parallel bilayer of boron phosphide in Ab Bc stacking, sites lettered from the bottom, anions in capitals by HSE06 on r2SCAN+rVV10 geometries (remark: not checked against measurements) => vacuum-aligned VBM (upper-side vacuum as zero, at 0.97 of the Γ-to-K path) -5.337 eV, share of the VBM partial charge density in layer 1 from the bottom 89 %, share of the VBM partial charge density in layer 2 from the bottom 11 %, EC(K) − E_vac,top -4.144 eV, CBM weight on layer 1 from the bottom 0.00 %, CBM weight on layer 2 from the bottom 100 %
monolayer NbOCl2 (NbOI2 type), at -2% biaxial strain, relaxed from a polar start by r2SCAN+rVV10 (remark: not checked against measurements; it has no polar well) => S-point valence band edge referenced to the upper vacuum level -6.322 eV, EC(Y) − E_vac,top -5.285 eV
bilayer of HfSSe (Se-Hf-S from the bottom) on HfSSe (S-Hf-Se from the bottom) in AbC AcB stacking, sites lettered from the bottom, anions in capitals by HSE06 on r2SCAN+rVV10 geometries (remark: not checked against measurements) => VBM at Γ relative to the vacuum level above -6.271 eV, share of the VBM partial charge density in layer 1 from the bottom 72 %, share of the VBM partial charge density in layer 2 from the bottom 28 %, M-point conduction-band minimum (CBM) measured from the upper-surface vacuum level -4.801 eV, CBM weight on layer 1 from the bottom 5 %, CBM weight on layer 2 from the bottom 95 %
α-In2Se3-type monolayer of Al2SeTe2 (Se-Al-Te-Al-Te from the bottom), the polar form is the one with its fourfold metal below, in the reversed form with its fourfold metal above, on the polar form's lattice by r2SCAN (remark: not checked against measurements) => VBM energy with the top-side vacuum level set to zero -4.362 eV, CBM energy referenced to the top-surface vacuum level -3.061 eV